HISS run on LaPdCuZn (No. 160) finished: lowest optical phonon at the zone centre (negative if imaginary) = 82.48 cm⁻¹
rVV10 run on methane (No. 15), P = 2 GPa finished: lowest optical phonon at the zone centre (negative if imaginary) = 92.52 cm⁻¹